crystal  symmetry  method  D$_{calc}$ [g/cm^3]  formation energy with respect to competing phases [meV per atom]  cohesive energy of the solid [eV per atom]  DOS at E$_{F}$ [per eV per atom]
C4 Hf1 Ti3  Pm$\bar{3}$m, No. 221  r²SCAN+rVV10  7.16  54  7.52  0.11